Computed values

| compound | space group | case | functional | largest long-lived d-shell local moment in the paramagnetic state [μ_B] | maximum instantaneous local moment of a d shell [μ_B] |
|---|---|---|---|---|---|
| Rh₅Ru₇ | No. 156 | Fe dopant on a Rh site (site 4 of 5), doped with 20% iron | PBEsol+DMFT | 1.855 | 2.502 |